At the r²SCAN level, a neutral Mn-on-Nb antisite (site 4 of 5) in Nb14WMn (space group P4/mmm) (32-atom cell) shows an average outward relaxation of the first-neighbor shell around the defect of -0.079 Å and a maximum host-atom displacement of 0.080 Å.

At the r²SCAN level, Pb<sub>5</sub>S<sub>2</sub>Se<sub>2</sub>Te (space group Cm) shows a unit-cell edge length a of 14.44 Å, a b-axis length of 4.362 Å and a lattice parameter c of 10.69 Å.

At the LDA+U level, a neutral Ga interstitial (Ga<sub>i</sub>) in CrF<sub>6</sub>GaIn (space group C2) (cell size N<sub>atoms</sub> = 27) shows a total magnetic moment per cell of 11 Bohr magnetons and a largest on-site spin moment of 3.750 Bohr magnetons.

At the PBEsol+DMFT level, a substitutional Mn impurity at the Cu site (Mn<sub>Cu</sub>) in stannite CFTS (1-in-8 replacement) (remark: not the ground state) shows a largest persistent d-electron local moment in the paramagnet of 4.748 Bohr magnetons and a max. instantaneous d moment of 4.775 Bohr magnetons.

According to PBEsol, ZrTi3Fe4H4 (space group Fmm2) has an average volume per atom of 9.6 Å^3/atom.

According to LDA, Al<sub>2</sub>Cu<sub>4</sub>Nb<sub>5</sub>Rh<sub>4</sub>Ti (space group Fmm2) (remark: doubtful: it includes the strain energy of another functional's geometry) has a mixing energy relative to Ti<sub>3</sub>Rh<sub>2</sub>Cu<sub>2</sub>Al and Nb<sub>3</sub>Rh<sub>2</sub>Cu<sub>2</sub>Al in the Pmm2 structure of -3.601 meV per atom.

At the PET-MAD-S 1.6 (machine-learned potential) level, Mo<sub>3</sub>Ti (010) (space group P2<sub>1</sub>/m) (6.6 Å thick film) shows a surface energy per unit area of 2.88 J/m².

At the LDA level, β-uranium disilicide (11-20) (space group P6/mmm) (6.0 Å thick film) shows an electronic density of states near the Fermi level (within about 0.2 eV) of 2.202 states/eV per atom, a spin polarization near the Fermi level of 57.57 % and a largest on-site spin moment of 1.632 Bohr magnetons.

According to HSE06, neutral antisite Te on the Pb sublattice (Te<sub>Pb</sub>) (site 2 of 3) in Pb<sub>5</sub>SnTe<sub>6</sub> (space group P2/m) (cell size N<sub>atoms</sub> = 24) has a calculated HOMO-LUMO energy gap ΔE<sub>HL</sub> of 0.000 eV.

At the r²SCAN level, neutral antisite Sn on the Pd sublattice (Sn<sub>Pd</sub>) (site 3 of 4) in BiPd<sub>9</sub>Sn<sub>2</sub> (space group P4/mmm) (cell size N<sub>atoms</sub> = 24) shows an electronic density of states near the Fermi level (within about 0.4 eV) of 0.512 states/eV per atom.

According to MACE-MPA-0 (machine-learned potential), CuNiSr<sub>2</sub> (space group R3m) has a wavenumber of the lowest-lying optical phonon at the Brillouin zone centre (negative if imaginary) of 74.82 cm^-1.

At the SCAN+rVV10 level, Ag<sub>5</sub>Cu<sub>4</sub> (010) (space group Fmm2) (17.6 Å thick film) shows a calculated E<sub>g</sub> of 0.00 eV.